Task: estimate the PBE0-D3(BJ)//ωB97X-D3(BJ) result for gaseous MoCp2F2 (name: bis(cyclopentadienyl)difluoromolybdenum) (remark: not checked against measurements).
Answer: vertical ionization energy 6.58 eV, adiabatic ionization energy 6.25 eV, adiabatic electron affinity (the anion is rearranged) 1.14 eV and anion vertical detachment energy (the anion is rearranged) 2.55 eV

Task: estimate the PBE0-D3(BJ)//ωB97X-D3(BJ) result for gaseous ZrCl2(NMe2)2 (name: dichlorobis(dimethylamido)zirconium) (remark: not checked against measurements).
Answer: vertical ionization energy 8.38 eV, adiabatic ionization energy 7.63 eV, adiabatic electron affinity 0.54 eV and anion vertical detachment energy 1.13 eV

Task: estimate the r2SCAN-D4//ωB97X-D3(BJ) result for gaseous TaCl4(OH) (name: tetrachloro(hydroxo)tantalum) (remark: not checked against measurements).
Answer: vertical ionization energy 10.51 eV, adiabatic ionization energy 9.83 eV, vertical electron affinity 1.80 eV, adiabatic electron affinity 2.08 eV and anion vertical detachment energy 2.38 eV

Q: What does PBE0-D3(BJ)//ωB97X-D3(BJ) give for gaseous Ni(EtCp)2 (name: bis(ethylcyclopentadienyl)nickel)?
A: The vertical ionization energy is 6.43 eV and the adiabatic ionization energy is 6.10 eV.

Q: What does B2GP-PLYP-D3(BJ)//ωB97X-D3(BJ) give for gaseous Ir(MeCp)2 (name: bis(methylcyclopentadienyl)iridium) (remark: not checked against measurements)?
A: The vertical ionization energy is 4.26 eV, the adiabatic ionization energy is 3.74 eV, the adiabatic electron affinity is 0.52 eV and the anion vertical detachment energy is 1.39 eV.

Q: What does CCSD(T)//ωB97X-D3(BJ) give for gaseous TeH(OEt) (name: ethoxohydridotellurium) (remark: not checked against measurements)?
A: The vertical ionization energy is 8.54 eV, the adiabatic ionization energy is 8.24 eV, the adiabatic electron affinity is 0.69 eV and the anion vertical detachment energy is 1.55 eV.

Task: estimate the CCSD(T)//ωB97X-D3(BJ) result for gaseous BMeI (name: iodo(methyl)boron) (remark: not checked against measurements).
Answer: vertical ionization energy 7.62 eV, vertical electron affinity 0.49 eV, adiabatic electron affinity 1.12 eV and anion vertical detachment energy 1.86 eV

Task: estimate the PBE0-D3(BJ)//ωB97X-D3(BJ) result for gaseous Si2Br6 (name: hexabromodisilane).
Answer: vertical ionization energy 9.63 eV and adiabatic ionization energy 9.17 eV